Calculated properties

Crystal & Space group & Method & V/N [Å³/atom] \\
\hline
Sr$_{2}$NiMnO$_{5}$ & P4/mmm & DFT (r2SCAN) & 12 \\